Calculated properties

compound; space group; case; theory; remark; ¹⁴N Fermi contact hyperfine constant [MHz]; ¹⁴N anisotropic hyperfine constant b (A∥ = a + 2b) [MHz]
beta-Si3N4; P63/m; interstitial H next to interstitial H, charge -1, spin 1/2, about Cs symmetry, nucleus: N with 3 Si at 1.71 to 1.75 Å, 1.75 Å from the atom with the most spin, mean of 2 alike, the higher in isotropic coupling's size of 2 such; r2SCAN on HSE06 geometries; "this charge is never the stable one; in a test radical the isotropic part was over 25% off the all-electron value"; 42.0; 1.39